Computed values

Formula  Space group  Case  Functional  Remark  Result
W2RuAl  Cmmm  -  GGA-PBEsol  -  D(E) averaged from about 0.2 eV below to about 0.2 eV above E_F 0.802 states/eV per atom; direction-averaged Drude plasma frequency 6.088 eV; orientation-averaged ρλ product 7.256 10⁻¹⁶ Ω m²
Ta4CuNiAl4  Amm2  -  LDA  -  D(E) averaged from about 0.2 eV below to about 0.2 eV above E_F 0.580 states/eV per atom
Mg2SiSnSr  #107  -  GGA-PBEsol  doubtful  D(E) averaged from about 0.2 eV below to about 0.2 eV above E_F 0.371 states/eV per atom
Ga3V2  #12  in the V2Al3 lattice  GGA-PBEsol  -  D(E) averaged from about 0.2 eV below to about 0.2 eV above E_F 0.438 states/eV per atom
BaAg4Sb2  R-3m  -  rev-vdW-DF2  -  D(E) averaged from about 0.2 eV below to about 0.2 eV above E_F 0.168 states/eV per atom
Al2Cu3Zn  #123  -  GGA-PBEsol  -  D(E) averaged from about 0.2 eV below to about 0.2 eV above E_F 0.211 states/eV per atom; direction-averaged Drude plasma frequency 7.037 eV; intraband plasma energy for polarisation parallel to the basal plane 7.359 eV; free-carrier plasma energy in the c direction 6.343 eV; orientation-averaged ρλ product 11.08 10⁻¹⁶ Ω m²; basal-plane ρλ 10.10 10⁻¹⁶ Ω m²
Ba2O4Ta  #139  under an applied pressure of 6 GPa  LDA  -  D(E) averaged from about 0.2 eV below to about 0.2 eV above E_F 0.284 states/eV per atom
FeS  #129  +2% uniaxial strain parallel to [100]  r²SCAN  -  D(E) averaged from about 0.2 eV below to about 0.2 eV above E_F 0.444 states/eV per atom; ⟨v_F⟩ 3.586 10⁵ m/s
CdS2Sn  #123  -  LDA  -  D(E) averaged from about 0.2 eV below to about 0.2 eV above E_F 0.192 states/eV per atom; ⟨v_F⟩ 6.708 10⁵ m/s
GeNi2Si5Sr2  #38  under an applied pressure of 4 GPa  BEEF-vdW  -  D(E) averaged from about 0.2 eV below to about 0.2 eV above E_F 0.315 states/eV per atom
YAu2Ge2  I4/mmm  at 3 GPa  GGA-PBEsol  -  D(E) averaged from about 0.2 eV below to about 0.2 eV above E_F 0.243 states/eV per atom
Co5Fe4  #139  in the Fe4Pd5 lattice  r²SCAN  -  D(E) averaged from about 0.2 eV below to about 0.2 eV above E_F 0.809 states/eV per atom; DOS spin polarization near E_F -62.39 %; maximum local spin moment 3.206 μB
Au2Hf  #139  in the TiAu2 lattice  r²SCAN  -  D(E) averaged from about 0.2 eV below to about 0.2 eV above E_F 0.420 states/eV per atom; ⟨v_F⟩ 3.161 10⁵ m/s
Ag2ScSr  #123  -  MS-B86bl  doubtful: the average over energy may be far from the value at the Fermi level itself, and can even change the other way  D(E) averaged from about 0.2 eV below to about 0.2 eV above E_F 0.814 states/eV per atom
Al4CaNi2Sc  #38  -  WC  -  D(E) averaged from about 0.2 eV below to about 0.2 eV above E_F 0.521 states/eV per atom
B4TaZr  #71  -  HSE  -  D(E) averaged from about 0.2 eV below to about 0.2 eV above E_F 0.213 states/eV per atom